Q: What does a learned potential, harmonic, on a structure that the potential relaxed and DFT didn't give for Hf2AlB6 (P6/mmm)?
A: The wavenumber of the lowest-lying q = 0 optical phonon computed with an ML potential (negative for an unstable mode) is 115 cm-1, the maximum phonon frequency at Γ from a machine-learned interatomic potential (no NAC) is 889 cm-1, the phonon ω_min over cell-doubling q (ML potential, < 0 if imaginary) is 29 cm-1, the largest imaginary phonon frequency from a machine-learning potential (given as negative, 0 if none) is 0 cm-1, the maximum phonon frequency (machine-learning potential) is 889 cm-1 and the MLIP-predicted mean phonon wavenumber is 486 cm-1.

Task: estimate the HSE06 with spin-orbit coupling result for InAlSi2Se4S2 (I4/mcm).
Answer: calculated band gap 1.7 eV

Q: What does PBEsol give for zirconium diantimonide (No. 140)?
A: The E_form is -0.6 eV atom⁻¹.

Task: estimate the r2SCAN result for Fe₃AlSb (No. 87).
Answer: E_form -0.1 eV atom⁻¹

Q: What does r2SCAN give for Ta₂MoS₆ (No. 193)?
A: The largest local moment is 0.40 μ_B, the net magnetization is 0.00 T, the unsigned degree of spin polarisation at E_F is 0.00 % and the magnetic energy difference ΔE = E_other − E_FM (lowest-energy other order) is -10 meV per magnetic atom.

Task: estimate the r2SCAN+rVV10 result for BiSbO2F2 (Pnma).
Answer: crystallographic density D_x 7.76 g/cm3, energy above the convex hull of competing phases 42 meV atom⁻¹ and cohesive energy (E_coh) 4.10 eV atom⁻¹

Task: estimate the r2SCAN+rVV10 result for PbO (Aem2).
Answer: shear modulus μ 15 GPa and elastic modulus 39 GPa

Q: What does r2SCAN+U give for Zn₂Ni₃O₈ (No. 12)?
A: The shear modulus μ is 57 GPa and the elastic modulus is 153 GPa.

Task: estimate the r2SCAN result for Li₂Pd₂Be(001) (No. 139).
Answer: workfunction 2.7 eV

Q: What does DD-RSH-CAM give for Ba₂SnB₆S₁₂ (No. 148)?
A: The calculated DD-RSH-CAM band gap is 2.84 eV.

Q: What does r2SCAN give for Ta2NbRe2 (I4/mmm)?
A: The crystallographic density D_x is 16.59 g/cm3, the cohesive energy (E_coh) is 7.89 eV atom⁻¹ and the total DOS at the Fermi energy is 0.256 per eV per atom.

Task: estimate the r2SCAN result for AlZr₁₂Sn₂RuO₃₂ (No. 42).
Answer: shear modulus μ 48 GPa and elastic modulus 133 GPa